Computed values

| compound | symmetry | case | theory | remark | result |
|---|---|---|---|---|---|
| VMoP2 | P-3m1 | - | optB88-vdW | - | computed energy band gap 0.00 eV |
| BaSrAl4O8 | P-31m | - | PBEsol+D3 | doubtful: it includes the strain energy of another functional's geometry | enthalpy of formation -3.18 eV atom⁻¹ |
| ordered Ti₀.₅Hf₀.₅Zn₂ | F-43m | - | HSE12 | - | magnetic moment per atom 0.44 Bohr magnetons per atom |
| Mg₅ZnO₆ | P4/mmm | at p = 3 GPa | r²SCAN | - | mean atomic volume 9.2 Å³/atom |
| YNbSe₄ | C2/c | - | r²SCAN | without LO-TO splitting | ω_max(Γ) 281 cm⁻¹ |
| ScInAlN₃ | P3m1 | - | PBEsol on HSE06 bands + spin-orbit coupling | - | electron mobility averaged over all directions at 300 K 182.5 cm²/(V s); electron mobility (⊥ c, 300 K) 191.0 cm²/(V s); c-axis component of the electron mobility tensor at 300 K 165.6 cm²/(V s); average electron mobility μ_e parallel to the strain plane at 300 K 191.0 cm²/(V s); μ_e at 300 K (⊥ strained plane) 165.6 cm²/(V s); directionally averaged hole mobility at 300 K 86.29 cm²/(V s) |
| Mg₂LiTlSe₄ | Cm | - | r²SCAN | - | mass density 4.458 g/cm³; ⟨d_NN⟩ 2.558 Å; length of lattice vector a 15.58 Å; b lattice parameter 4.249 Å; lattice constant c 7.333 Å; β (conventional cell) 117.9 degrees |
| MoWGe4 | Cmmm | - | HSE06 | - | density of states N(E) averaged over approximately E_F ± 0.4 eV 0.125 states/eV per atom; frequency of the highest optical mode at Γ in the computed cell 280.6 cm⁻¹; formation energy referenced to the I4/mmm phases of WGe₂ and MoGe₂ -2.280 meV per atom |
| Fe3Ag3O4 | R-3m | - | HSE06 | not the ground state | mean atomic volume 17.1 Å³/atom |
| CaIn₂Sn₂ | P-3m1 | at the lattice parameters of CaIn₂Ge₂ | SCAN | - | computed energy band gap 0.00 eV |
| CaAgPtGe₂ | I-4m2 | - | MS-PBEl | - | density of states N(E) averaged over approximately E_F ± 0.2 eV 0.434 states/eV per atom |
| Sr₃SbBr₃ | Pm-3m | - | r²SCAN | - | mean atomic volume 38.1 Å³/atom |
| In2Si2O7 | C2/m | - | LDA | - | computed energy band gap 3.06 eV |
| MoWO6 | P4/n | - | PBEsol | - | frequency of the highest optical mode at Γ in the computed cell 1034 cm⁻¹ |
| ZnSnBi₂ | I-42d | uniaxially strained by +1.5% along [001], zero transverse strain | PET-OMat-S (machine-learned potential) | - | min. optical phonon freq. at Γ (imag. as negative) 32.92 cm⁻¹ |
| AgIn2AsS2 | I-4m2 | - | r²SCAN | without LO-TO splitting | ω_max(Γ) 295 cm⁻¹ |
| Pb2MnI6 | P-31m | - | LDA | without LO-TO splitting | ω_max(Γ) 146 cm⁻¹ |
| Rb₄HCl₃ | Cmmm | at p = 8 GPa | TASK | - | computed smallest valence-to-conduction band gap at the same k-point 6.213 eV |
| LiNa₂AgI₄ | I-42m | - | LDA | doubtful: it includes the strain energy of another functional's geometry | enthalpy of formation -1.16 eV atom⁻¹ |
| Cu6MgAl | P-6m2 | - | r²SCAN | - | enthalpy of formation -0.12 eV atom⁻¹ |
| FrTl₂NbS₄ | I-42m | +1.6% strain applied along the [110] axis | r2SCAN+D3(BJ)-ATM | - | average high-frequency dielectric constant 5.038; zero-frequency electronic refractive index (directional average) 2.245 |
| Cs₂SnBrCl₃I₂ | Fmm2 | - | r2SCAN+D3(BJ) | - | min. optical phonon freq. at Γ (imag. as negative) 14.22 cm⁻¹; average high-frequency dielectric constant 3.388; zero-frequency electronic refractive index (directional average) 1.841 |
| Cs4TlI3Cl2 | P1 | - | TASK | doubtful | average electron effective mass 1.55 m_e |
| L21 MnCo₂Al | - | +1.2% biaxial strain parallel to (111) | r²SCAN | - | mean atomic volume 11.6 Å³/atom |